Calculated properties

We ran r2SCAN meta-GGA on the (001) surface of SrYPt2 (Pmmn) and found that its γ$_{surf}$ is 0.43 J/m2.
We ran HSEsol on GdAg$_{15}$Al$_{7}$[BO$_{3}$(OH)](BO$_{4}$)$_{7}$ (P1) (remark: the magnetic order is undecided) and found that its largest atomic magnetic moment is 6.79 Bohr magnetons and its spontaneous magnetization is 0.12 T.
We ran r²SCAN, against HSE06's band edges on a phosphorus dopant on a sulfur site in Ba$_{2}$PdAl$_{2}$Si$_{3}$S$_{12}$ (I4/mcm) and found that its acceptor ionization energy is 1.66 eV and its depth of the defect's deepest level from the nearer band edge is 1.33 eV.
In the lab, Fe0.9O (alloy, Fm-3m) shows a saturation magnetisation of 0.276 T (low temperature, anomalous ferromagnetic-like off-stoichiometric sputtered film, antiferromagnetic in bulk, SQUID magnetometry). We ran r²SCAN+U on Fe$_{9}$O$_{10}$ (P$\bar{1}$) and found that its largest atomic magnetic moment is 3.93 Bohr magnetons, its spontaneous magnetization is 0.35 T and its magnetic energy difference ΔE = E$_{other}$ − E$_{FM}$ (lowest-energy other order) is -45 meV per magnetic atom.